DFT results

r2SCAN+rVV10 gives a 4-atom Fe cluster on hydroxylated monoclinic HfO2(-111), with 2.3 terminal OH and 2.3 bridging OH per nm² (lowest flat-lying form) a shortest intracluster Fe–Fe distance of 2.25 Å, a shortest distance to a surface O atom of 1.98 Å, a Bader net charge on the supported cluster (positive = electron-deficient) of 0.73 e, a net Hirshfeld spin moment of the cluster of 12.4 Bohr magnetons and a binding energy of the cluster to the surface, relative to the free cluster in the same frozen geometry (positive if bound) of 4.54 eV. DFT-PBEsol gives Fe_3/RuO2(110) (clean surface) (lowest heaped or upright form) (remark: the slab's magnetism may be an artefact) a shortest intracluster Fe–Fe distance of 2.24 Å, a shortest distance to a surface O atom of 1.85 Å, a Bader net charge on the supported cluster (positive = electron-deficient) of 1.53 e, a net Hirshfeld spin moment of the cluster of 8.8 Bohr magnetons and a binding energy of the cluster to the surface, relative to the free cluster in the same frozen geometry (positive if bound) of 6.78 eV.